First-principles data

- rutile stannic oxide, Rh-for-Sn substitution, charge +1, spin 1, about D2h symmetry, nucleus: Sn with 6 O at 2.05 to 2.10 Å, 3.2 Å from the atom with the most spin, mean of 2 alike: PBEsol on HSE06 geometries (remark: the isotropic part lacks core polarization) isotropic ¹¹⁹Sn hyperfine coupling constant A_iso 73.0 MHz, anisotropic ¹¹⁹Sn hyperfine coupling constant b (A∥ = a + 2b) 0.78 MHz
- gaseous Fe(C2Me2)(CO)4, name: (2-butyne)tetracarbonyliron: r2SCAN-D4//ωB97X-D3(BJ) (remark: not checked against measurements) VDE of the anionic complex of weakly interacting fragments 3.16 eV